DFT results

SrNb₂O₄ in Pbcm, orthorhombic
functional: r²SCAN
bulk modulus B: 160 GPa

Nd₃CuO₆ in P2/m, monoclinic
functional: r²SCAN
bulk modulus B: 139 GPa

CaSc₃Rh₈Ga₄ in Pm-3m, cubic
functional: r²SCAN
bulk modulus B: 166 GPa

MgIn8 in Immm
functional: r2SCAN+rVV10
bulk modulus B: 47 GPa

RbTa₈C₄Se₈ in P-3m1, trigonal
functional: r²SCAN
bulk modulus B: 44 GPa

AgAl₁₅O₂₄ in R3, rhombohedral
functional: r²SCAN
bulk modulus B: 247 GPa

CaCdHf₂O₆ in R3, rhombohedral
functional: r²SCAN
bulk modulus B: 176 GPa

Ba₂TaAs₃ in Cmcm, orthorhombic
functional: r2SCAN+rVV10
bulk modulus B: 53 GPa